Calculated properties

| Formula | Space group | Case | Method | Remark | Result |
|---|---|---|---|---|---|
| Li8HfO6 | No. 148 | - | DFT (r2SCAN) | - | harmonic mean of the directional hole effective masses 1.299 m_0 |
| TiSiC2 | R3m | +0.8% uniaxial strain along [11-20] | DFT-PBEsol | - | harmonic mean of the directional hole effective masses 1.356 m_0; strain energy 0.663 meV atom⁻¹; uniaxial stress (+ tensile, − compressive) 2.283 GPa |
| ordered Mg0.5Zn0.5O | No. 156 | +1% (10-10) biaxial strain | DFT-PBEsol | doubtful | harmonic mean of the directional hole effective masses 0.741 m_0 |
| Cd3Zn3SSe5 | No. 156 | - | LAK | - | harmonic mean of the directional hole effective masses 0.465 m_0 |
| NaLi3H4 | Pmmm | -1.5% biaxial strain in the (100) plane | DFT (LDA) | - | harmonic mean of the directional hole effective masses 0.605 m_0 |
| ordered W0.25Mo0.75S2 | - | isolated sheet | DFT (r2SCAN) | - | harmonic mean of the directional hole effective masses 2.528 m_0 |
| B3NPAs | P3m1 | - | DFT (r2SCAN) | - | harmonic mean of the directional hole effective masses 0.269 m_0 |
| ordered Hf0.25Zr0.25Ti0.5O2 | No. 21 | +4.5% (001) biaxial strain, out-of-plane dimension fixed | PW91 | doubtful | harmonic mean of the directional hole effective masses 3.685 m_0 |
| ordered CuAl0.25Ga0.75O2 | No. 164 | - | DFT (LDA) | doubtful | harmonic mean of the directional hole effective masses 1.667 m_0 |
| LiSbO2 | No. 166 | - | DFT-PBE | - | harmonic mean of the directional hole effective masses 1.179 m_0; c11 143.9 GPa; c12 69.81 GPa; c13 38.97 GPa; c33 109.1 GPa |
| Sr2HfPbO6 | No. 25 | - | SCAN | doubtful | harmonic mean of the directional hole effective masses 1.296 m_0 |
| ordered AlAs0.5Sb0.5 | No. 115 | - | DFT (LDA) | - | harmonic mean of the directional hole effective masses 0.191 m_0; Hill-averaged shear modulus GH 34.38 GPa; VRH-averaged elastic modulus E 87.55 GPa; c11 117.4 GPa; c12 27.37 GPa |
| ordered Hf0.5Zr0.5O2 | No. 59 | - | DFT-PBE | doubtful | harmonic mean of the directional hole effective masses 1.264 m_0 |
| ordered Si0.75Ge0.25O2 | No. 148 | -1.5% (0001) biaxial strain | rev-vdW-DF2 | - | harmonic mean of the directional hole effective masses 1.248 m_0 |
| Bi2ScAlO6 | No. 123 | - | mBJ | doubtful | harmonic mean of the directional hole effective masses 1.562 m_0 |
| ordered Mg0.5Zn0.5SiAs2 | No. 82 | - | r²SCAN+rVV10 | - | harmonic mean of the directional hole effective masses 0.222 m_0 |
| ordered Sc0.4In0.4Ga0.2N | No. 160 | +1.5% (0001) biaxial strain | BLYP | - | harmonic mean of the directional hole effective masses 0.679 m_0; strain energy 6.356 meV atom⁻¹; direction-averaged in-plane stress σip (positive for tension) 5.361 GPa |
| ordered Sn0.5Si0.5O2 | No. 3 | - | DFT-PBEsol | doubtful | harmonic mean of the directional hole effective masses 5.039 m_0 |
| W2Se3Te | P-6m2 | P3m1 order with 15% unlike pairs | GLLB-SC | - | harmonic mean of the directional hole effective masses 0.574 m_0 |
| Nb2S5 | No. 55 | - | DFT (LDA) | doubtful: the gap is so narrow that the bands may be inverted | harmonic mean of the directional hole effective masses 0.592 m_0 |
| ordered In1.5Ga0.5O3 | No. 146 | -1% (0001) biaxial strain | DFT (r2SCAN) | doubtful | harmonic mean of the directional hole effective masses 1.597 m_0 |
| hafnium oxide | No. 29 | +2% (001) biaxial strain | DFT-PBEsol | - | harmonic mean of the directional hole effective masses 1.877 m_0; strain energy 12.10 meV atom⁻¹; direction-averaged in-plane stress σip (positive for tension) 8.853 GPa |
| Ge3Si7 | R3m | +1.6% biaxial strain in the (010) plane | DFT-PBE | - | harmonic mean of the directional hole effective masses 0.138 m_0; strain energy 5.951 meV atom⁻¹; direction-averaged in-plane stress σip (positive for tension) 2.794 GPa |
| CuGaBr4 | No. 12 | - | PBE+D3(BJ) | doubtful | harmonic mean of the directional hole effective masses 1.531 m_0 |